Simulation summary

4H-silicon carbide, Fᵢ-Fᵢ associate, 4H polytype, charge -1, spin 1/2, about Cs symmetry, nucleus: F with 1 Si at 1.70 Å, part of the defect, 2.21 Å from the atom with the most spin, mean of 2 alike; DD-PBE0 on HSE06 geometries (remark: this charge is never the stable one); isotropic ¹⁹F hyperfine coupling constant: 308 MHz; anisotropic hf coupling A_aniso of ¹⁹F (A∥ = A_iso + 2A_aniso): 73.2 MHz; Voronoi spin population of the atom: 0.045 electrons
InGaZnO₄ (IGZO) (No. 10), Sn_Ga-Fᵢ associate, Ga and Zn ordered in rows, charge +1, spin 1/2, about Cs symmetry, nucleus: F with 2 Zn at 1.95 Å and 1 Sn at 2.07 Å, part of the defect, 2.29 Å from the atom with the most spin; PBEsol on HSE06 geometries (remark: in a test radical the isotropic part was over 25% off the all-electron value); isotropic ¹⁹F hyperfine coupling constant: 88.1 MHz; anisotropic hf coupling A_aniso of ¹⁹F (A∥ = A_iso + 2A_aniso): 50.1 MHz
quartz (silica) (No. 154), F_O-Vac_Si associate, charge 0, spin 1/2, about C1 symmetry, nucleus: F with 1 Si at 1.58 Å, part of the defect, 3.15 Å from the atom with the most spin; r²SCAN on HSE06 geometries (remark: in a test radical the isotropic part was over 25% off the all-electron value); isotropic ¹⁹F hyperfine coupling constant: -2.39 MHz; anisotropic hf coupling A_aniso of ¹⁹F (A∥ = A_iso + 2A_aniso): 1.60 MHz
diamond cubic Si (Fd-3m), Pt on Si's site next to interstitial F, charge 0, spin 1/2, about Cs symmetry, nucleus: F with 2 Si at 1.72 to 1.85 Å, part of the defect, 3.04 Å from the atom with the most spin; PBEsol on HSE06 geometries (remark: not a gapped ground state in this method; sensitive to the k-mesh; rough, as it's sensitive to the k-mesh; in a test radical the isotropic part was over 25% off the all-electron value); isotropic ¹⁹F hyperfine coupling constant: 32.7 MHz; anisotropic hf coupling A_aniso of ¹⁹F (A∥ = A_iso + 2A_aniso): 0.40 MHz
C (Fd-3m), F on C's site, charge -2, spin 1/2, about Cs symmetry, nucleus: F with 1 C at 1.31 Å, part of the defect, 1.97 Å from the atom with the most spin; PBEsol on HSE06 geometries (remark: in a test radical the isotropic part was over 25% off the all-electron value); isotropic ¹⁹F hyperfine coupling constant: 9.50 MHz; anisotropic hf coupling A_aniso of ¹⁹F (A∥ = A_iso + 2A_aniso): 98.5 MHz
theta-Al2O3 (C2/m), F on O's site, charge 0, spin 1/2, on the O site with 3 Al at a mean 1.79 Å, about Cs symmetry, nucleus: F with 3 Al at 1.81 to 1.98 Å, part of the defect, 1.97 Å from the atom with the most spin; r²SCAN on HSE06 geometries (remark: this charge is never the stable one; in a test radical the isotropic part was over 25% off the all-electron value); isotropic ¹⁹F hyperfine coupling constant: 1720 MHz; anisotropic hf coupling A_aniso of ¹⁹F (A∥ = A_iso + 2A_aniso): 114 MHz
β-gallium oxide, F_O-Vac_Ga associate, charge +1, spin 3/2, on the Ga site with 4 O at a mean 1.84 Å and the O site with 3 Ga at a mean 1.91 Å, about Cs symmetry, nucleus: F with 2 Ga at 1.96 Å, part of the defect, 3.06 Å from the atom with the most spin; DD-PBE0 on HSE06 geometries (remark: the ground state is unsure); isotropic ¹⁹F hyperfine coupling constant: 0.20 MHz; anisotropic hf coupling A_aniso of ¹⁹F (A∥ = A_iso + 2A_aniso): 2.44 MHz; Voronoi spin population of the atom: 0.003 electrons
wurtzite GaN (P63mc), F on N's site, charge +1, spin 1/2, about Cs symmetry, nucleus: F with 3 Ga at 2.05 to 2.07 Å, part of the defect, 2.67 Å from the atom with the most spin; PBEsol on HSE06 geometries (remark: this charge is never the stable one; in a test radical the isotropic part was over 25% off the all-electron value); isotropic ¹⁹F hyperfine coupling constant: 1461 MHz; anisotropic hf coupling A_aniso of ¹⁹F (A∥ = A_iso + 2A_aniso): 77.5 MHz
cubic yttrium oxide (No. 206), point defect F_O, charge 0, spin 1/2, about C1 symmetry, nucleus: F with 4 Y at 2.33 to 2.60 Å, part of the defect, 2.6 Å from the atom with the most spin; PBEsol on HSE06 geometries (remark: this charge is never the stable one; in a test radical the isotropic part was over 25% off the all-electron value); isotropic ¹⁹F hyperfine coupling constant: 109 MHz; anisotropic hf coupling A_aniso of ¹⁹F (A∥ = A_iso + 2A_aniso): 4.99 MHz
ordered Hf₀.₅Zr₀.₅O₂ (No. 7), F_O-Vac_O associate, polar orthorhombic phase, Hf and Zr in alternate (001) planes, charge 0, spin 1/2, on the O site with 2 Hf and 1 Zr at a mean 2.11 Å and the O site with 2 Hf and 2 Zr at a mean 2.19 Å, about C1 symmetry, nucleus: F with 2 Hf at 2.19 to 2.28 Å, 1 Zr at 2.31 Å and 1 O at 2.50 Å, part of the defect, 5.12 Å from the atom with the most spin; r²SCAN on HSE06 geometries (remark: in a test radical the isotropic part was over 25% off the all-electron value); isotropic ¹⁹F hyperfine coupling constant: 9.60 MHz; anisotropic hf coupling A_aniso of ¹⁹F (A∥ = A_iso + 2A_aniso): 2.34 MHz
bixbyite In2O3 (Ia-3), interstitial F next to interstitial H, charge +1, spin 1/2, about C1 symmetry, nucleus: F with 3 In at 2.14 to 2.40 Å and 1 O at 2.43 Å, part of the defect, 4.72 Å from the atom with the most spin; r²SCAN on HSE06 geometries (remark: the defect's images may have set the spin's place; in a test radical the isotropic part was over 25% off the all-electron value); isotropic ¹⁹F hyperfine coupling constant: 13.8 MHz; anisotropic hf coupling A_aniso of ¹⁹F (A∥ = A_iso + 2A_aniso): 49.2 MHz
monoclinic zirconia, F_O-Vac_O associate, charge 0, spin 1/2, on the O site with 4 Zr at a mean 2.21 Å and the O site with 3 Zr at a mean 2.09 Å, about C1 symmetry, nucleus: F with 3 Zr at 2.14 to 2.27 Å, part of the defect, 2.23 Å from the atom with the most spin; r²SCAN on HSE06 geometries (remark: in a test radical the isotropic part was over 25% off the all-electron value); isotropic ¹⁹F hyperfine coupling constant: 31.2 MHz; anisotropic hf coupling A_aniso of ¹⁹F (A∥ = A_iso + 2A_aniso): 19.2 MHz